YNi2Cu4, slab cut parallel to the (101) plane, ≈8-Å-thick layer with the outermost Cu substituted by Ag, indices in the ordered crystal's lattice basis
functional: HSE06
remark: doubtful
work function: 4.39 eV

Ag2In3 (C2/m, no. 12), (100)-oriented surface, d_slab = 13.5 Å
functional: PBEsol
work function: 4.10 eV

Ba2Au (I4/mcm, no. 140), (100)-oriented surface, d_slab = 15.7 Å
functional: HSE06
work function: 2.28 eV

Ag5Cu (P-3m1, no. 164), (10-10)-oriented surface, d_slab = 12.3 Å
functional: HSE06
work function: 4.14 eV